r²SCAN predicts that Sc₂IrGe₂ (scandium iridium germanide) (space group P4/mbm, No. 127) has an unsigned quadrupole coupling constant (QCC) of Ir of 21.7 MHz and a highest nuclear quadrupole resonance frequency of iridium of 10.8 MHz.

r²SCAN predicts that the Mn-Ir-Ga compound MnIr₂Ga₄ (space group R-3m, No. 166) has an unsigned quadrupole coupling constant (QCC) of Ir of 69.8 MHz and a highest nuclear quadrupole resonance frequency of iridium of 34.9 MHz.